crystal; space group; theory; magnetic moment [Bohr magnetons per atom]
monoclinic Fe₂CoPt₆Ni₃; C2/m, #12; optB88-vdW; 1.1
cubic NbCo₂Zn; Fm3̄m, #225; TM; 0.3